DFT results

Formula, Space group, Case, Method, Remark, Principal ¹⁷O hyperfine value (smallest in size) [MHz], Principal ¹⁷O hyperfine value (middle in size) [MHz], Principal ¹⁷O hyperfine value (largest in size) [MHz], Core-polarization part of the isotropic ¹⁷O hyperfine coupling [MHz]
theta-Al2O3, C2/m, "Ga on Al's site next to a vacancy of O, charge +1, spin 1/2, on the Al site with 4 O at a mean 1.77 Å and the O site with 3 Al at a mean 1.83 Å, about Cs symmetry, nucleus: O with 4 Al at 1.85 to 2.00 Å, 4.05 Å from the atom with the most spin", HSE, this charge is never the stable one, -10.5, -10.6, -17.6, 1.54